DFT results

With r2SCAN-D4/SMD//B3LYP-D4 with no outer waters, we obtain for the aqueous conversion of [Cd(C3H2O4)(H2O)6] (distorted capped trigonal prismatic, singlet, ligand bound by 1 carboxyl O) to [Cd(C3H2O4)(H2O)3] (trigonal bipyramidal, singlet, ligand bound by 2 carboxyl O) (balanced by liquid water; ligand, in any protonation state: malonate) (remark: not checked against measurements) a standard Gibbs free energy change at 25 °C of -3.7 kJ mol⁻¹.

Calculations on the aqueous conversion of [Cd(SO4)(H2O)5] (octahedral, singlet, ligand bound by 1 sulfuryl O) to [Cd(SO4)(H2O)4] (trigonal bipyramidal, singlet, ligand bound by 1 sulfuryl O) (balanced by liquid water; ligand, in any protonation state: sulfate) with ωB97M-V/SMD//B3LYP-D4 with no outer waters (remark: not checked against measurements) yield a standard Gibbs free energy change at 25 °C of 14.3 kJ mol⁻¹.

With r2SCAN-D4/SMD//B3LYP-D4 with no outer waters, we obtain for the aqueous conversion of [Cu(H2PO2)(H2O)5]⁺ (octahedral, doublet, ligand bound by 1 O) to [Cu(H2PO2)(H2O)4]⁺ (square pyramidal, doublet, ligand bound by 1 O) (balanced by liquid water; ligand, in any protonation state: hypophosphite) (remark: not checked against measurements) a standard Gibbs free energy change at 25 °C of 2.9 kJ mol⁻¹.

With PBE0-D3(BJ)/SMD//B3LYP-D4 with no outer waters, we obtain for the aqueous conversion of [Hf(C4H3O6)(OH)2(H2O)]⁻ (distorted octahedral, singlet, ligand bound by 1 alcohol O and 2 carboxyl O, protonated at alcohol O) to [Hf(C4H4O6)(OH)3]⁻ (octahedral, singlet, ligand bound by 1 alcohol OH and 2 carboxyl O, protonated at alcohol O and coordinated alcohol O) (balanced by liquid water; ligand, in any protonation state: L-tartrate) (remark: not checked against measurements) a standard Gibbs free energy change at 25 °C of 4.6 kJ mol⁻¹.

Calculations on the aqueous conversion of [TiO(H2O)5]²⁺ (octahedral, singlet) to [TiO(H2O)6]²⁺ (pentagonal bipyramidal, singlet) (water in the balanced reaction taken as liquid) with LC-ωPBE-D3(BJ)/SMD//B3LYP-D4 with no outer waters (remark: not checked against measurements) yield a standard Gibbs free energy change at 25 °C of 39.4 kJ mol⁻¹.

Calculations on the aqueous conversion of [Pb(OH)(H2O)4]⁺ (square pyramidal, singlet) to [Pb(OH)(H2O)5]⁺ (pentagonal pyramidal, singlet) (water in the balanced reaction taken as liquid) with ωB97M-V/SMD//B3LYP-D4 with 12 explicit outer waters and a learned potential's vibrations (remark: not checked against measurements; unsure by about 10 kJ/mol) yield a standard Gibbs free energy change at 25 °C of 5.0 kJ mol⁻¹.

With PBE0-D3(BJ)/SMD//B3LYP-D4 with no outer waters, we obtain for the aqueous conversion of [Au(HSO4)(OH)(H2O)2]⁺ (square planar, singlet, ligand bound by 1 sulfuryl O, protonated at sulfuryl O) to [Au(SO4)(H2O)2]⁺ (square planar, singlet, ligand bound by 2 sulfuryl O) (balanced by liquid water; ligand, in any protonation state: sulfate) (remark: not checked against measurements) a standard Gibbs free energy change at 25 °C of 9.6 kJ mol⁻¹.

Calculations on the aqueous conversion of [Cu(C2H4N4)(OH)(H2O)3]⁺ (square pyramidal, doublet, ligand bound by 1 ring N, protonated at ring N) to [Cu(C2H4N4)(OH)(H2O)2]⁺ (square planar, doublet, ligand bound by 1 ring N, protonated at ring N) (balanced by liquid water; ligand, in any protonation state: 3-amino-1,2,4-triazole) with r2SCAN-D4/SMD//B3LYP-D4 with no outer waters (remark: not checked against measurements) yield a standard Gibbs free energy change at 25 °C of 2.9 kJ mol⁻¹.

Calculations on the aqueous conversion of [InF(H2O)5]²⁺ (octahedral, singlet) to [InF(H2O)7]²⁺ (square antiprismatic, singlet) (water in the balanced reaction taken as liquid) with ωB97M-V/SMD//B3LYP-D4 with 12 explicit outer waters and a learned potential's vibrations (remark: not checked against measurements; unsure by about 10 kJ/mol) yield a standard Gibbs free energy change at 25 °C of 41.0 kJ mol⁻¹.

Calculations on the aqueous conversion of [Ti(H3SiO4)(OH)5]²⁻ (octahedral, singlet, ligand bound by 1 O, protonated at O ×3) to [TiO(H2SiO4)(OH)2]²⁻ (tetrahedral, singlet, ligand bound by 1 O, protonated at O ×2) (balanced by liquid water; ligand, in any protonation state: silicate) with PBE0-D3(BJ)/SMD//B3LYP-D4 with no outer waters (remark: not checked against measurements) yield a standard Gibbs free energy change at 25 °C of -15.8 kJ mol⁻¹.

Calculations on the aqueous conversion of [In(C6H4NO2)(H2O)4]²⁺ (octahedral, singlet, ligand bound by 1 carboxyl O and 1 ring N) to [In(C6H4NO2)(H2O)5]²⁺ (capped trigonal prismatic, singlet, ligand bound by 1 carboxyl O and 1 ring N) (balanced by liquid water; ligand, in any protonation state: picolinate) with LC-ωPBE-D3(BJ)/SMD//B3LYP-D4 with no outer waters (remark: not checked against measurements) yield a standard Gibbs free energy change at 25 °C of 18.1 kJ mol⁻¹.

With LC-ωPBE-D3(BJ)/SMD//B3LYP-D4 with no outer waters, we obtain for the aqueous conversion of [Cu(C7H5O2)(H2O)2] (T-shaped, singlet, ligand bound by 1 carboxyl O) to [Cu(C7H5O2)(H2O)3] (seesaw, singlet, ligand bound by 1 carboxyl O) (balanced by liquid water; ligand, in any protonation state: benzoate) (remark: not checked against measurements) a standard Gibbs free energy change at 25 °C of 10.1 kJ mol⁻¹.

With r2SCAN-D4/SMD//B3LYP-D4 with no outer waters, we obtain for the aqueous conversion of [MoO3(C2H4NO2)]⁻ (distorted trigonal bipyramidal, singlet, ligand bound by 1 O on N and 1 carbonyl O, protonated at amide N) to [MoO3(C2H4NO2)(H2O)]⁻ (octahedral, singlet, ligand bound by 1 O on N and 1 carbonyl O, protonated at amide N) (balanced by liquid water; ligand, in any protonation state: acetohydroxamate) (remark: not checked against measurements) a standard Gibbs free energy change at 25 °C of 12.0 kJ mol⁻¹.

With PBE0-D3(BJ)/SMD//B3LYP-D4 with no outer waters, we obtain for the aqueous conversion of [Co(NH3)5(H2O)]²⁺ (octahedral, quartet) to [Co(NH3)5(H2O)]²⁺ (octahedral, doublet) (remark: not checked against measurements) a standard Gibbs free energy change at 25 °C of 43.0 kJ mol⁻¹.

Calculations on the aqueous conversion of [Ti(C6H5O7)(OH)(H2O)2] (distorted octahedral, singlet, ligand bound by 1 alcohol O and 2 carboxyl O, protonated at carboxyl O) to [Ti(C6H6O7)(OH)2(H2O)] (octahedral, singlet, ligand bound by 1 alcohol O and 2 carboxyl O, protonated at carboxyl O ×2) (balanced by liquid water; ligand, in any protonation state: citrate) with ωB97M-V/SMD//B3LYP-D4 with no outer waters (remark: not checked against measurements) yield a standard Gibbs free energy change at 25 °C of 9.0 kJ mol⁻¹.

Calculations on the aqueous conversion of [Cu(HSO4)(H2O)3] (distorted seesaw, singlet, ligand bound by 1 sulfuryl O, protonated at sulfuryl O) to [Cu(HSO4)(H2O)2] (T-shaped, singlet, ligand bound by 1 sulfuryl O, protonated at sulfuryl O) (balanced by liquid water; ligand, in any protonation state: sulfate) with PBE0-D3(BJ)/SMD//B3LYP-D4 with no outer waters (remark: not checked against measurements) yield a standard Gibbs free energy change at 25 °C of -1.7 kJ mol⁻¹.

Calculations on the aqueous conversion of [TaO(OH)3(H2O)2] (distorted octahedral, singlet) to [Ta(OH)5] (trigonal bipyramidal, singlet) (balanced by liquid water) with r2SCAN-D4/SMD//B3LYP-D4 with no outer waters (remark: not checked against measurements) yield a standard Gibbs free energy change at 25 °C of 3.8 kJ mol⁻¹.

Calculations on the aqueous conversion of [Hg(NH3)(H2O)5]²⁺ (distorted octahedral, singlet) to [Hg(NH3)(H2O)]²⁺ (linear, singlet) (balanced by liquid water) with r2SCAN-D4/SMD//B3LYP-D4 with no outer waters (remark: not checked against measurements) yield a standard Gibbs free energy change at 25 °C of 21.7 kJ mol⁻¹.

With LC-ωPBE-D3(BJ)/SMD//B3LYP-D4 with no outer waters, we obtain for the aqueous conversion of [Ta(C5HF6O2)(OH)4] (distorted octahedral, singlet, ligand bound by 2 carbonyl O) to [Ta(C5HF6O2)(OH)4(H2O)] (octahedral, singlet, ligand bound by 1 carbonyl O) (balanced by liquid water; ligand, in any protonation state: hexafluoroacetylacetonate) (remark: not checked against measurements) a standard Gibbs free energy change at 25 °C of 26.8 kJ mol⁻¹.

With ωB97M-V/SMD//B3LYP-D4 with 12 explicit outer waters and a learned potential's vibrations, we obtain for the aqueous conversion of [In(C5H10NO2S)(H2O)4]²⁺ (capped trigonal prismatic, singlet, ligand bound by 1 amine N, 1 carboxyl O and 1 thioether S) to [In(C5H11NO2S)(OH)(H2O)4]²⁺ (octahedral, singlet, ligand bound by 1 carboxyl O, protonated at amine N) (balanced by liquid water; ligand, in any protonation state: L-methioninate) (remark: not checked against measurements; unsure by about 10 kJ/mol) a standard Gibbs free energy change at 25 °C of 9.0 kJ mol⁻¹.

With LC-ωPBE-D3(BJ)/SMD//B3LYP-D4 with no outer waters, we obtain for the aqueous conversion of [In(C6H4O2)2(H2O)2]⁻ (octahedral, singlet, ligand bound by 4 phenolic O) to [In(C6H4O2)(C6H5O2)(OH)(H2O)2]⁻ (octahedral, singlet, ligand bound by 3 phenolic O, protonated at phenolic O) (balanced by liquid water; ligand, in any protonation state: catecholate) (remark: not checked against measurements) a standard Gibbs free energy change at 25 °C of 23.1 kJ mol⁻¹.

With PBE0-D3(BJ)/SMD//B3LYP-D4 with no outer waters, we obtain for the aqueous conversion of [Cu(C2H3O2)2(H2O)3] (square pyramidal, doublet, ligand bound by 2 carboxyl O) to [Cu(C2H3O2)2(H2O)2] (square pyramidal, doublet, ligand bound by 3 carboxyl O) (balanced by liquid water; ligand, in any protonation state: acetate) (remark: not checked against measurements) a standard Gibbs free energy change at 25 °C of -1.0 kJ mol⁻¹.

With r2SCAN-D4/SMD//B3LYP-D4 with no outer waters, we obtain for the aqueous conversion of [Pb(NO3)2(H2O)2] (roughly pentagonal pyramidal, singlet, ligand bound by 4 O) to [Pb(NO3)2(H2O)4] (pentagonal pyramidal, singlet, ligand bound by 2 O) (balanced by liquid water; ligand, in any protonation state: nitrate) (remark: not checked against measurements; a structure keeps a stray imaginary mode) a standard Gibbs free energy change at 25 °C of 14.7 kJ mol⁻¹.

Calculations on the aqueous conversion of [Ti(C4H4O6)(OH)2(H2O)2] (distorted octahedral, singlet, ligand bound by 1 alcohol O and 1 carboxyl O, protonated at alcohol O and carboxyl O) to [Ti(C4H3O6)(OH)(H2O)2] (octahedral, singlet, ligand bound by 1 alcohol O and 2 carboxyl O, protonated at alcohol O) (balanced by liquid water; ligand, in any protonation state: L-tartrate) with ωB97M-V/SMD//B3LYP-D4 with no outer waters (remark: not checked against measurements) yield a standard Gibbs free energy change at 25 °C of 3.5 kJ mol⁻¹.

Calculations on the aqueous conversion of [As(H2PO4)(OH)2] (trigonal pyramidal, singlet, ligand bound by 1 phosphoryl O, protonated at phosphoryl O ×2) to [As(H2PO4)(OH)2(H2O)] (seesaw, singlet, ligand bound by 1 phosphoryl O, protonated at phosphoryl O ×2) (balanced by liquid water; ligand, in any protonation state: phosphate) with LC-ωPBE-D3(BJ)/SMD//B3LYP-D4 with no outer waters (remark: not checked against measurements) yield a standard Gibbs free energy change at 25 °C of 18.3 kJ mol⁻¹.

Calculations on the aqueous conversion of [Bi(C2H8N2)(H2O)5]³⁺ (distorted pentagonal bipyramidal, singlet, ligand bound by 2 amine N) to [Bi(C2H8N2)(H2O)4]³⁺ (octahedral, singlet, ligand bound by 2 amine N) (balanced by liquid water; ligand, in any protonation state: ethylenediamine) with r2SCAN-D4/SMD//B3LYP-D4 with no outer waters (remark: not checked against measurements) yield a standard Gibbs free energy change at 25 °C of 7.1 kJ mol⁻¹.

With ωB97M-V/SMD//B3LYP-D4 with no outer waters, we obtain for the aqueous conversion of [SnF(H2O)5]³⁺ (octahedral, singlet) to [SnF(H2O)6]³⁺ (capped trigonal prismatic, singlet) (water in the balanced reaction taken as liquid) (remark: not checked against measurements) a standard Gibbs free energy change at 25 °C of 7.7 kJ mol⁻¹.

With LC-ωPBE-D3(BJ)/SMD//B3LYP-D4 with no outer waters, we obtain for the aqueous conversion of [Ru(C6H5O7)(OH)(H2O)2]⁻ (octahedral, doublet, ligand bound by 1 alcohol O and 2 carboxyl O, protonated at carboxyl O) to [Ru(C6H4O7)(H2O)3]⁻ (octahedral, doublet, ligand bound by 1 alcohol O and 2 carboxyl O) (balanced by liquid water; ligand, in any protonation state: citrate) (remark: not checked against measurements) a standard Gibbs free energy change at 25 °C of 18.6 kJ mol⁻¹.

Calculations on the aqueous conversion of [In(C2H3N3)(OH)(H2O)4]²⁺ (octahedral, singlet, ligand bound by 1 ring N, protonated at ring N) to [In(C2H3N3)(OH)(H2O)5]²⁺ (pentagonal bipyramidal, singlet, ligand bound by 1 ring N, protonated at ring N) (balanced by liquid water; ligand, in any protonation state: 1,2,3-triazole) with ωB97M-V/SMD//B3LYP-D4 with 12 explicit outer waters and a learned potential's vibrations (remark: not checked against measurements; unsure by about 10 kJ/mol) yield a standard Gibbs free energy change at 25 °C of 23.0 kJ mol⁻¹.

Calculations on the aqueous conversion of [Ru(C4H4O5)(H2O)4]⁺ (octahedral, doublet, ligand bound by 1 alcohol O and 1 carboxyl O, protonated at carboxyl O) to [Ru(C4H5O5)(OH)(H2O)4]⁺ (octahedral, doublet, ligand bound by 1 carboxyl O, protonated at alcohol O and carboxyl O) (balanced by liquid water; ligand, in any protonation state: L-malate) with ωB97M-V/SMD//B3LYP-D4 with no outer waters (remark: not checked against measurements) yield a standard Gibbs free energy change at 25 °C of 22.8 kJ mol⁻¹.

Calculations on the aqueous conversion of [Zn(C4H5O6)(H2O)4]⁺ (octahedral, singlet, ligand bound by 1 alcohol OH and 1 carboxyl O, protonated at alcohol O, carboxyl O and coordinated alcohol O) to [Zn(C4H5O6)(H2O)5]⁺ (octahedral, singlet, ligand bound by 1 carboxyl O, protonated at alcohol O ×2 and carboxyl O) (balanced by liquid water; ligand, in any protonation state: L-tartrate) with ωB97M-V/SMD//B3LYP-D4 with no outer waters (remark: not checked against measurements) yield a standard Gibbs free energy change at 25 °C of 9.7 kJ mol⁻¹.

Calculations on the aqueous conversion of [Ce(H2PO4)(OH)(H2O)6]²⁺ (square antiprismatic, singlet, ligand bound by 1 phosphoryl O, protonated at phosphoryl O ×2) to [Ce(H2PO4)(OH)(H2O)6]²⁺ (dodecahedral, singlet, ligand bound by 1 phosphoryl O, protonated at phosphoryl O ×2) (ligand, in any protonation state: phosphate) with ωB97M-V/SMD//B3LYP-D4 with 12 explicit outer waters and a learned potential's vibrations (remark: not checked against measurements; unsure by about 10 kJ/mol) yield a standard Gibbs free energy change at 25 °C of 46.0 kJ mol⁻¹.